{"formula": "LaYAl2O6", "sg": "I-42m", "case": "at 1.5 GPa", "xc": "SCAN", "cell volume per atom [Å^3/atom]": 10.4}
{"formula": "InGa7Se7S", "sg": "P3m1", "xc": "PBE+D3(BJ)", "harmonic average of the effective mass of holes over crystal directions [m_e]": 0.236}
{"formula": "B2CS", "sg": "R3m", "case": "at 4.5 GPa", "xc": "DFT-PBEsol", "average electron effective mass [m_e]": 0.36}
{"formula": "NiAs-type aluminum monophosphide", "xc": "DFT-r2SCAN", "compression modulus [GPa]": 114, "expt.": "AlP (F-43m): bulk modulus 95 GPa"}